1. ZrGeSb (space group P4/nmm), face: (1 0 0), rich: Zr: r2SCAN E$_{surf}$ of the energetically preferred (100) termination in the Zr-rich limit 1.04 J/m2